Ba2VO4 (I4/mmm), +3% biaxial strain in the (100) plane by PBEsol => total magnetic moment per atom 0.11 μB per atom
NiAu2In4 (R-3m, no. 166) by HSE06 => theoretical energy band gap 0.00 eV
Hf2ScN (P6_3/mmc, no. 194), at the lattice parameters of Hf2InN by PBEsol => theoretical energy band gap 0.00 eV
PtPbPO6 (P312, no. 149), at the lattice parameters of PtPbAsO6 by r2SCAN => lowest optical-branch frequency at the BZ center (negative for an imaginary mode) 87.96 cm-1
In4NP2As (Pm) by LDA (remark: doubtful: it includes the strain energy of another functional's geometry) => formation energy per atom -0.10 eV atom⁻¹
Sc4S (R-3m, no. 166), under an applied pressure of 2 GPa by HISS => volume per atom 22.3 A^3/atom
KCuH2 (I-42d) by LDA => theoretical energy band gap 2.11 eV
ZrPbO4 (I4_1md, no. 109) by MS1 => formation energy per atom -2.16 eV atom⁻¹
MgCd2Sn (P4/mmm, no. 123), at the lattice parameters of MgAg2Sn by HSE06 (remark: without LO-TO splitting) => top zone-centre optical mode 231 cm-1
HfVN2 (P-6), on the lattice of NbVN2 by LDA (VWN) => DOS within ~0.4 eV of E_F 0.581 states/eV per atom
Sc2ZnGeO6 (R3, no. 146) by HSE06 => a 5.182 Å, cell length c 13.95 Å, ρ 4.976 g cm⁻³, mean nearest-neighbour (NN) spacing 1.946 Å
ScN (P-6m2, no. 187) by vdW-DF2 => lowest optical-branch frequency at the BZ center (negative for an imaginary mode) -196.4 cm-1